MACE-MPA-0 (machine-learned potential) gives a neutral C monovacancy (v_C) (site 1 of 3) in Ti₃V₃C₅N (P4/mmm) (48-atom cell, from the pure elements) a formation energy of 0.12 eV.

hybrid DFT (HSE06) predicts that neutral interstitial H (Hᵢ) in La₃CuN₃ (P4/mmm) (28-atom cell, from the pure elements) (remark: doubtful: it includes the strain energy of another functional's geometry) has a formation energy of -0.24 eV.